DFT results

[r2SCAN+rVV10] Ag monomer at an A step (square microfacet) on Ru(0001) (remark: this method missed its lab check on metal adatoms; the slab's magnetism may be an artefact): atomic adsorption energy at the ascending step edge, relative to the free atom (negative if bound) = -3.593 eV